Calculations on C2H2(ads) on TiSi(210) (Si-term., b < c < a) with detailed balance with unit sticking on r²SCAN+rVV10//rev-vdW-DF2 (remark: the same calculation in rev-vdW-DF2 missed its lab check on binding energies) yield a lg(k_des/s⁻¹) at T = 200 °C of -11.3, a lg(k_des/s⁻¹) at T = 300 °C of -6.3 and a lg(k_des/s⁻¹) at T = 400 °C of -2.9.

With PBE0-D3(BJ), we obtain for gaseous La(thd)3 (thd: 2,2,6,6-tetramethyl-3,5-heptanedionato) a d_La-O (central atom-ligand bond) of 2.387 Å, a q_IAO of the central La of 1.37 e and a Q_Bader of the central La of 2.32 e.